Calculated properties

The 119Sn Mössbauer resonance in Co2Se12SnTa4 (C2/m, no. 12) was studied in r²SCAN+rVV10, where its isomer shift against CaSnO3 or SnO2 (Sn) equals 2.65 mm/s, its quadrupole splitting (Sn) equals 0.44 mm/s, its field gradient Vzz (Sn) equals -5.20 ×10²¹ V/m² and its field gradient's asymmetry (Sn) equals 0.35.